Cr2Rh5 [C2/c] by r²SCAN => net moment 0.00 μB per atom